Computed values

crystal  space group  case  functional  result
AuCu14Zn  No. 38  neutral point defect N_i, cell size N_atoms = 48  GGA-PBEsol  N(E) within ~0.4 eV of EF 0.294 states/eV per atom
TiNbMoCo  No. 216  -  r²SCAN  N(E) within ~0.4 eV of EF 0.639 states/eV per atom
Hf2NiCu3Ga2(11-20) surface  No. 156  t_film = 4.1 Å  HSEsol  work function φ 4.30 eV
KHClI  No. 6  point defect Ba_K, 1-in-8 replacement  r²SCAN  computed widest gap in the density of states around EF 4.222 eV; computed electronic gap between occupied and empty levels 0.082 eV